DFT results

With r2SCAN0, we obtain for Mg31CuO32 [P4/mmm] (remark: the magnetic order is undecided) a net spin moment of 0.02 Bohr magnetons per atom.
With r2SCAN, we obtain for Ni28Si42N [P1] (spin-paired calculation) a density of 5.20 g/cm³, a crystal binding energy relative to isolated atoms of 5.02 eV atom⁻¹ and a density of states at the Fermi level of 0.266 per eV per atom.
Calculations on the chalcopyrite ZnSiAs2(110) surface with the study of adsorption in HSE06+D4 (starting from r2SCAN's structures) yield an energy change on hydrogen adsorption using the HSE06 hybrid functional with Grimme's D4 dispersion of -0.08 eV.
With r2SCAN, we obtain for the GaAgO2(101) surface [I-42d] a surface energy per unit area of 1.04 J m⁻².
With r2SCAN, we obtain for the FeCuYBaO5(001) surface [P4mm] (remark: may be polar) a surface energy per unit area of 1.21 J m⁻².
With r2SCAN, we obtain for CaB2C6 [P6/mmm] an atomic volume of 11.5 Å^3/atom.
With HSE06, we obtain for α-USrO4 (remark: or more) a largest principal electron effective mass (HSE06) of 50 m₀.
With r2SCAN, we obtain for the ZrSc5N4(100) surface [C2/m] an electron work function of 2.63 eV.
With HSE06, we obtain for Hf2La2O7 [P21] an E_f of -3.64 eV atom⁻¹.
With r2SCAN+U, we obtain for SnFe6ZnCa8Si16O48 [C2] (remark: the magnetic order is undecided) a net spin moment of 0.10 Bohr magnetons per atom.
Calculations on Ti5Mn3Li4O16 [P21] with r2SCAN+U yield a density of 3.84 g/cm³ and a formation energy ΔE_cp relative to the most competing phases of 5 meV/atom.
With HSE06 (on a learned potential's structures, which DFT didn't relax again where its forces were small, with any size correction from that potential's own relaxations, and in HSE06's lattice), we obtain for CuCaF4 [I4/mcm] (ion: F, by: vacancy, directions: 1) a F vacancy migration barrier along the lowest-energy path (HSE06) of 0.228 eV.